Calculated properties

Y2HfP3 (space group I4/mmm), (100) surface, slab thickness = 11.6 Å / HSE / theoretical band gap: 0.0 eV
ordered AgTlS1.5Te0.25Se0.25 (space group P1) / PET-MAD-S 1.6 (machine-learned potential) / formation energy: -0.2 eV/atom
Zr6Sn2O (space group P4/mnc), Hf substitutional on Zr (13-fold site), on 1 of 24 sublattice sites / MACE-MPA-0 (machine-learned potential) (remark: doubtful: it relaxed to a cell whose proportions differ from the given one's by over 8%) / substitution energy: 0.2 eV
Sr4TiRuO8 (space group Cmmm) / LDA (remark: doubtful: it includes the strain energy of another functional's geometry) / formation energy: -3.1 eV/atom
Sr2SnS3 (space group C2/c), (001) surface, slab thickness = 7.9 Å / GGA-PBEsol / theoretical band gap: 2.0 eV
Ta3Ni4 (space group I4/mmm) / MACE-MPA-0 (machine-learned potential) / lowest optical phonon at the zone centre (negative if imaginary): 71.73 cm⁻¹
Sc3PdO (space group I4/mcm) / SevenNet-l3i5 (machine-learned potential) (remark: without LO-TO splitting) / highest zone-center phonon frequency: 350 cm-1
BaSr2IrO6 (space group C2/m) / MS0 (remark: doubtful: it includes the strain energy of another functional's geometry) / formation energy: -2.1 eV/atom